Simulation summary

aqueous Ge(OH)<sub>3</sub>-OSiH<sub>3</sub> + H<sub>3</sub>PO<sub>4</sub> reaction (Ge–O cleavage, SiGe oxide cluster model), associative attack at 1 molar etchant, with 6 more water molecules included explicitly by r²SCAN-D4/SMD//B3LYP-D4 (remark: this method missed its lab check) -> Gibbs free energy of activation ΔG‡ at 25 °C for the greatest climb from the reactants or any previously reached minimum 43.4 kJ mol⁻¹, log10(k<sub>Eyring</sub>/s⁻¹) per bond at 25 °C with 1 mol/L etchant 5.2
the aqueous cleavage of the Si-O bond of Si(OSiH3)F2-OSiH3 (a cluster model of SiO2) by F⁻, 3 further explicit waters, etchant at 1 mol/L, an alternative to the lowest path found, associative path by ωB97M-V/C-PCM//B3LYP-D4 (remark: this method missed its lab check) -> Gibbs free energy of activation ΔG‡ at 25 °C for the greatest climb from the reactants or any previously reached minimum 58.6 kJ mol⁻¹